When a chlorine–gallium defect pair (ClO–GaZr) in m-ZrO2 (charge 0, on the O site with 3 Zr at 2.05 to 2.16 Å, atom: Zr with 6 O at 2.06 to 2.23 Å and 1 Cl at 2.49 Å, 2.5 Å from the defect) is calculated with r2SCAN ΔSCF (remark: such values missed their lab check, which had only other elements), the core-level Zr 3d binding-energy shift (relative to the perfect crystal) is 0.04 eV, the initial-state part of the Zr 3d shift (relative to the perfect crystal) is 0.09 eV and the final-state (screening) part of the Zr 3d shift (relative to the perfect crystal) is -0.05 eV.